{"formula": "Ca4AgAs", "sg": "P2/m", "xc": "rVV10", "avg. NN distance at the Ca site (3 neighbors) [Å]": 2.984}